(101)-oriented α-cristobalite SiO2 with a single-silanol surface concentration of 4.9 × 10¹⁴ cm⁻², F atom (bonded to Si of the surface) of reacted XeF2 (split into FHOXe (with OH from the slab, with no bond to the surface) and F (on Si)), areal coverage of 0.61 per square nanometer by r2SCAN ΔSCF on r2SCAN+rVV10 geometries (remark: its lab check passed, but had no case like this; other products may be lower) -> F 1s BE (vs. E_vac of the adsorbate-free surface, one-point calibration to experiment) 692.50 eV
clean AlN(10-10) slab, F atom (bonded to Si, and to Al of the surface; one of 2 alike) of intact adsorbed SiF4, areal coverage of 1.08 per square nanometer by PBEsol ΔSCF on r2SCAN+rVV10 geometries (remark: its lab check passed, but had no case like this; at best metastable, as a reacted form is lower; less sure, as electrons probably drifted into a level that the hole pulls down) -> F 1s BE (vs. E_vac of the adsorbate-free surface, one-point calibration to experiment) 694.33 eV
(0001) surface of ruthenium with every fcc hollow occupied by one hydrogen atom, F atom (bonded to 3 Ru of the surface) of reacted XeF2 (split into Xe (with no bond to the surface), F (on Ru) and HF (with H from the slab, with no bond to the surface)), areal coverage of 0.99 per square nanometer by RPBE ΔSCF on r2SCAN+rVV10 geometries (remark: its lab check passed, but had no case like this; other products may be lower) -> BE(F 1s) relative to the Fermi edge with single-line experimental calibration 682.96 eV
bare Mo(110) surface, F atom (bonded to N; one of 3 alike) of intact adsorbed NF3, areal coverage of 0.89 per square nanometer by r2SCAN ΔSCF on r2SCAN+rVV10 geometries (remark: its lab check passed, but had no case like this; at best metastable, as a reacted form is lower) -> BE(F 1s) relative to the Fermi edge with single-line experimental calibration 686.03 eV
hydroxylated m-HfO2(-111) with terminal and bridging OH coverages of 2.3 and 2.3 nm⁻², F atom (bonded to H, and to Hf of the surface; donating an H bond to O) of intact adsorbed HF, areal coverage of 0.76 per square nanometer by PBEsol ΔSCF on r2SCAN+rVV10 geometries (remark: its lab check passed, but had no case like this; at best metastable, as a reacted form is lower) -> F 1s BE (vs. E_vac of the adsorbate-free surface, one-point calibration to experiment) 691.60 eV
amorphous Al2O3 surface with F at an areal density of 7.2 atoms/nm², surface F atom (bonded to Al, and to Zr of the adsorbate; 0.3 Å above the adsorbate-free surface's top heavy atom) beside intact adsorbed ZrCl4, areal coverage of 0.90 per square nanometer by HSE06 ΔSCF on r2SCAN+rVV10 geometries (remark: its lab check passed, but had no case like this; one small patch, and a learned potential made the glass; the surface is metastable, as it has a lower form; a bond of the surface opens) -> F 1s BE (vs. E_vac of the adsorbate-free surface, one-point calibration to experiment) 691.75 eV
gaseous bromine trifluoride (BrF3), F atom (bonded to Br; F-Br 1.83 Å; one of 2 alike), free molecule by PBEsol ΔSCF on r2SCAN+rVV10 geometries -> F 1s BE (vs. E_vac, one-point calibration to experiment) 692.02 eV, F 1s XPS chemical shift referenced to the F atom bonded to H in the free HF molecule -2.29 eV
bare, unpassivated (001) surface of the C54 polymorph of TiSi2, F atom (bonded to Ti of the surface; one of 2 alike) of reacted XeF2 (split into Xe (on Ti) and 2 × F (on Ti)), areal coverage of 0.64 per square nanometer by r2SCAN ΔSCF on r2SCAN+rVV10 geometries (remark: its lab check passed, but had no case like this; the thin slab distorts; the surface is metastable, as it has a lower form; other products may be lower) -> BE(F 1s) relative to the Fermi edge with single-line experimental calibration 683.76 eV
gaseous iodine pentafluoride (IF5), F atom (bonded to I; F-I 1.89 Å; one of 4 alike), isolated molecule by PBEsol ΔSCF on r2SCAN+rVV10 geometries -> F 1s BE (vs. E_vac, one-point calibration to experiment) 692.80 eV, F 1s XPS chemical shift referenced to the F atom bonded to H in the free HF molecule -1.51 eV
bilayer of a-HfO2 on top of a-InGaZn4O7, added F atom (bonded to 1 Ga at 1.91 Å and 1 Hf at 2.12 Å with an angle of 145°; 0.3 Å into the amorphous InGaZn4O7 from the interface) at an O vacancy with added F (charge +1; 0.3 Å into the amorphous InGaZn4O7 from the interface) in a stack by HSE06 ΔSCF (remark: atoms' shifts narrowly missed their lab check; one small model of the interface) -> F 1s binding energy relative to the valence band maximum of amorphous InGaZn4O7, calibrated to one measured peak 683.44 eV
clean TiN(100) slab, F atom (bonded to N; one of 3 alike) of intact adsorbed NF3, areal coverage of 0.86 per square nanometer by RPBE ΔSCF on r2SCAN+rVV10 geometries (remark: its lab check passed, but had no case like this; at best metastable, as a reacted form is lower) -> BE(F 1s) relative to the Fermi edge with single-line experimental calibration 686.75 eV
bare W(110) surface, F atom (bonded to 2 W of the surface) of the adsorbed product of the step MoF6 → MoF5* + F*, areal coverage of 0.88 per square nanometer by RPBE ΔSCF on r2SCAN+rVV10 geometries (remark: its lab check passed, but had no case like this; the product may have lower forms) -> BE(F 1s) relative to the Fermi edge with single-line experimental calibration 684.28 eV
Si(100)-(2×1), with one F on each dimer atom, surface F atom (bonded to Si; level with the surface's top heavy atom; one of 8 alike) by HSE06 ΔSCF on r2SCAN+rVV10 geometries -> F 1s BE (vs. E_vac, one-point calibration to experiment) 691.63 eV
Ir(111), with a quarter layer of O in fcc hollows (2×2), F atom (in a molecule with no bond to the surface; bonded to Cl; F-Cl 1.69 Å) of intact adsorbed ClF3, coverage 0.98 per nm² by PBEsol ΔSCF on r2SCAN+rVV10 geometries (remark: its lab check passed, but had no case like this; partly dissociated, with a bond stretched by over 18%; at best metastable, as a reacted form is lower; a charge-transfer final state, so the main line may lie higher) -> BE(F 1s) relative to the Fermi edge with single-line experimental calibration 683.18 eV
fluorinated monoclinic ZrO2(-111), with 18.0 F per nm², surface F atom (bonded to 3 Zr; 1.5 Å below the surface's top heavy atom; one of 3 alike) by r2SCAN ΔSCF on r2SCAN+rVV10 geometries (remark: its lab check passed, but had no case like this; the surface is metastable, as it has a lower form) -> F 1s BE (vs. E_vac, one-point calibration to experiment) 693.49 eV
bare RuAl(110), F atom (bonded to Al and Ru of the surface; one of 2 alike) of reacted F2 (split into 2 × F (on Al and Ru)), coverage 1.00 per nm² by r2SCAN ΔSCF on r2SCAN+rVV10 geometries (remark: its lab check passed, but had no case like this; other products may be lower) -> BE(F 1s) relative to the Fermi edge with single-line experimental calibration 684.24 eV
bare NiAl(110), F atom (bonded to Al of the surface) of reacted CF3 (split into CF2 (on Ni) and F (on Al)), coverage 1.08 per nm² by RPBE ΔSCF on r2SCAN+rVV10 geometries (remark: its lab check passed, but had no case like this; other products may be lower) -> BE(F 1s) relative to the Fermi edge with single-line experimental calibration 683.42 eV
bare, unpassivated NiSi(010) (space group No. 62, Pnma setting, b shortest), F atom (in F5Mo; bonded to Mo, and to Ni of the surface) of reacted MoF6 (split into F4Mo (on Ni and Si) and 2 × F (on Si)), areal coverage of 0.89 per square nanometer by PBEsol ΔSCF on r2SCAN+rVV10 geometries (remark: its lab check passed, but had no case like this; the thin slab distorts; the surface is metastable, as it has a lower form; other products may be lower) -> BE(F 1s) relative to the Fermi edge with single-line experimental calibration 684.11 eV
bare Rh(111), F atom (bonded to Mo; F-Mo 1.85 Å) of intact adsorbed MoF6, coverage 1.01 per nm² by RPBE ΔSCF on r2SCAN+rVV10 geometries (remark: its lab check passed, but had no case like this) -> BE(F 1s) relative to the Fermi edge with single-line experimental calibration 683.42 eV
bilayer of a-HfO2 on top of a-InGa3Zn2O8, added F atom (bonded to 1 Ga at 1.92 Å, 1 Zn at 1.96 Å and 1 Hf at 2.60 Å; 0.8 Å into the amorphous InGa3Zn2O8 from the interface) at an O vacancy with added F (charge +1; 0.8 Å into the amorphous InGa3Zn2O8 from the interface) in a stack by PBEsol ΔSCF on HSE06 geometries (remark: atoms' shifts narrowly missed their lab check; one small model of the interface; includes a wider rearrangement of the stack) -> F 1s binding energy relative to the valence band maximum of amorphous InGa3Zn2O8, calibrated to one measured peak 684.28 eV
bare, unpassivated amorphous InGaZnO4, F atom (bonded to B; one of 2 alike) of intact adsorbed BF3, areal coverage of 0.86 per square nanometer by r2SCAN ΔSCF on r2SCAN+rVV10 geometries (remark: its lab check passed, but had no case like this; one small patch, and a learned potential made the glass) -> F 1s BE (vs. E_vac of the adsorbate-free surface, one-point calibration to experiment) 691.73 eV
SiO2/4H-SiC(11-20), added F atom (bonded to 1 Si at 1.58 Å; 0.6 Å into the amorphous SiO2 from the interface) at a Si dangling bond (backed by three C) with added F (charge +1; spin moment 1 μB; at the interface) in a stack by r2SCAN ΔSCF on HSE06 geometries (remark: atoms' shifts narrowly missed their lab check; one small model of the interface; the mean of any spin-split line; includes a wider rearrangement of the stack) -> F 1s CEBE (zero at EV of 4H-SiC, scale calibrated to one measured line) 685.21 eV
clean Si-Co-Si trilayer-terminated CoSi2(111), F atom (in F3Si; bonded to Si; one of 3 alike) of reacted SiF4 (split into F3Si (on Co) and F (on Si)), areal coverage of 0.91 per square nanometer by r2SCAN ΔSCF on r2SCAN+rVV10 geometries (remark: its lab check passed, but had no case like this; other products may be lower) -> BE(F 1s) relative to the Fermi edge with single-line experimental calibration 685.07 eV
β-Si3N4(0001) with 6.0 NH2 and 6.0 NH per nm², F atom (in F5W; bonded to W; F-W 1.92 Å) of the adsorbed product of the step N-H* + WF6 → N-WF5* + HF, coverage 0.67 per nm² by r2SCAN ΔSCF on r2SCAN+rVV10 geometries (remark: its lab check passed, but had no case like this; the product may have lower forms; less sure, as electrons probably drifted into a level that the hole pulls down) -> F 1s BE (vs. E_vac of the adsorbate-free surface, one-point calibration to experiment) 687.25 eV
SiO2 film on the Si(001) substrate in model 2, added F atom (bonded to 1 Si at 1.61 Å; 0.2 Å into the amorphous SiO2 from the interface) at a regular Si-Si bond with added 2 F (charge 0; 1.1 Å into the Si from the interface) in a stack by r2SCAN ΔSCF on HSE06 geometries (remark: atoms' shifts narrowly missed their lab check; one small model of the interface) -> E_VBM(Si) − ECL(F 1s), calibrated to one experimental line 685.77 eV
bare Si0.5Ge0.5(100), with buckled dimers (p(2×2)), F atom (bonded to C; one of 6 alike) of intact adsorbed hexafluoroacetylacetone (enol), coverage 0.82 per nm² by r2SCAN ΔSCF on r2SCAN+rVV10 geometries (remark: its lab check passed, but had no case like this; one random arrangement of the alloy) -> F 1s BE (vs. E_vac of the adsorbate-free surface, one-point calibration to experiment) 692.93 eV
clean MgO(100) slab, F atom (bonded to Mg of the surface; accepting an H bond from O) of reacted HF (split into F (on Mg) and H (on O)), areal coverage of 0.71 per square nanometer by HSE06 ΔSCF on r2SCAN+rVV10 geometries (remark: its lab check passed, but had no case like this; other products may be lower) -> F 1s BE (vs. E_vac of the adsorbate-free surface, one-point calibration to experiment) 687.76 eV